First-principles data

We ran r2SCAN+rVV10 on Zr(NMe2)4 adsorbed on fluorinated rutile SnO2(110), with 4.7 terminal F and 4.7 bridging F per nm² (associative (non-dissociative) adsorption at 0.78 nm⁻²) (remark: a lower structure may have been missed; at best metastable, as a reacted form is lower in r2SCAN+rVV10) and found that its nonlocal dispersion contribution to the adsorption energy is -0.83 eV.